DFT results

Compound & Symmetry & Case & Theory & Surface energy [J/m2] \\
\hline
L12 YPd3(111) surface & - & film 7.0 angstroms in thickness & MEAM (force field) & 2.46 \\
titanium tantalum carbide TiTaC & P3m1, no. 156 & (11-20) surface, film 7.6 angstroms in thickness & r²SCAN & 3.15 \\